Computed values

A neutral In-on-Yb antisite in C15b InCu4Yb (relative to the pure elements, supercell of 24 atoms) was studied in GGA-PBEsol, where its defect formation energy equals 1.40 eV.
KRbN6 in I422 was studied in PET-OMat-S (machine-learned potential), where its Voigt–Reuss–Hill shear modulus equals 9.27 GPa, its Hill-averaged Young's modulus equals 23.74 GPa, its maximum zone-centre phonon frequency ω_max of the modelled cell equals 2133 1/cm, its E_mix (ref. KN3 and RbN3, both I4/mcm) equals 3.867 meV atom⁻¹, its Poisson's ratio (Hill) equals 0.281 and its longitudinal acoustic velocity (polycrystalline average) equals 3.617 km s⁻¹.
Within GGA-PBEsol, Cu at the Cd position in hexagonal CdS (substitution level 1/18) (remark: doubtful) is found to have a cell spin magnetic moment of 0.256 Bohr magnetons and a maximum site-projected spin moment of 0.092 Bohr magnetons.
Within GGA-PBEsol, the (100) facet of BiPd2Ca2 in P4/mbm (thickness t = 3.9 Å) is found to have a N(E) within ~0.2 eV of E_F of 0.536 states/eV per atom.
Within r²SCAN, PdCuZn2 in P4/mmm is found to have a length of lattice vector a of 3.850 Å and a unit-cell parameter c of 3.585 Å.
Within GGA-PBEsol, AlInSc2N4 in P4/mmm is found to have an elastic stiffness constant C13 of 122.0 GPa, an elastic stiffness constant C33 of 334.0 GPa, an elastic stiffness constant C44 of 151.5 GPa, a Poisson's ratio (Hill) of 0.218, a longitudinal acoustic velocity (polycrystalline average) of 8.417 km s⁻¹ and a transverse elastic wave velocity in the polycrystal of 5.054 km s⁻¹.
Within GGA-PBEsol, In7As3Sb4 in R3m is found to have a ΔE_f of -0.10 eV/atom.
The (11-20) facet of AlInSrGe2 in P3m1 (thickness t = 4.4 Å) was studied in HSE12s, where its VBM depth below vacuum equals 4.28 eV.